transition-state theory on optB88-vdW//r2SCAN+rVV10 gives the reaction Hf(NMe2)4 → C8H23HfN4* + H* (by C-H scission; Hf(NMe2)4 = tetrakis(dimethylamido)hafnium) at a full inhibitor layer of 1-hexyne (bound by BuCCH → C6H9* + ½ H2; 6.1 per nm²) on clean copper (111) surface (1.48 nm² supercell, gas pressure 10 Pa) (remark: not checked against measurements; a surface atom is drawn up, over an unknown barrier; from a constrained structure, not a true saddle; with estimated vibrations) a log10 of the rate constant from the adsorbed state in s⁻¹ at 250 °C of -34.9. optB88-vdW//rev-vdW-DF2 predicts that the loss of one H atom from adsorbed HCOOH to the Ir(111) surface, leaving HCOO* and H* (remark: not checked against measurements) has a ΔEr (each adsorbed species calculated separately) of -0.63 eV. r2SCAN on HSE06 geometries gives an O vacancy adjacent to an Al-on-Ti substitution in rutile TiO2 (charge 0, spin 1/2, about C1 symmetry, nucleus: Ti with 6 O at 1.99 to 2.08 Å, with the most spin) (remark: hardly checked against measurements for such a metal; the orbital term is left out, and may be large; in a test radical the isotropic part was over 25% off the all-electron value) a dipolar hyperfine constant T for ⁴⁷Ti (A∥ = a_iso + 2T) of 9.04 MHz. DFT-HSE06 gives YPdSi in No. 59 (DFT-r2SCAN optimised structure, a0 < c0 < b0) a ρ₀λ product along a (constant mean free path approximation) of 17.4 ×10⁻¹⁶ Ω m², a product of bulk resistivity and electron mean free path for current along b, with constant mean free path of 27.7 ×10⁻¹⁶ Ω m², a ρλ along the c axis at constant λ of 43.8 ×10⁻¹⁶ Ω m² and a ratio λ/⟨σ⟩ of mean free path to direction-averaged conductivity (constant λ) of 25.8 ×10⁻¹⁶ Ω m². r2SCAN+rVV10 predicts that Ca,Nb-codoped polar orthorhombic HfO2 (Pca2₁) with 3.12% Ca and 6.25% Nb on the cation sites (cell and ions relaxed to zero stress, single Hf29Nb2CaO64 SQS cell) has a volume per cation site of 33.12 Å^3 and a mean polar displacement of the anions from their fluorite sites of 0.288 angstrom. transition-state theory on optB88-vdW//r2SCAN+rVV10 predicts that HfCl4 adsorbed on a full inhibitor layer of p-toluidine (bound by toluidine → C7H8N* + ½ H2; 2.0 per nm²), less one molecule per cell, on clean tungsten (110) surface (1.48 nm² supercell, gas pressure 10 Pa) (remark: not checked against measurements; with estimated vibrations) has a log10(equilibrium coverage) of the molecularly adsorbed species at 250 °C, as a fraction of sites and with reactions neglected of 0.0. DD-r2SCAN predicts that interstitial Zn in Si (ground-state configuration in each charge state) has a diagonal component of the isotropic elastic dipole tensor, P11 = P22 = P33 (charge state 0, positive for lattice expansion) of 5.9 eV. LAK on r2SCAN geometries predicts that an O atom (bonded to 2 Ga and 1 Zn; 3.83 Å from the defect) at interstitial H (charge -1; as H on metal; nearest metals Zn at 1.6 Å, Zn at 1.8 Å, Zn at 3.3 Å, Ga at 3.4 Å and Ga at 3.7 Å) in underdense amorphous InGaZnO4 of density 5.24 g/cm³ (remark: such values missed their lab check; a learned potential made the glass; usually not the lowest form at this charge) has a ¹⁷O quadrupolar coupling constant C_Q of 4.08 MHz.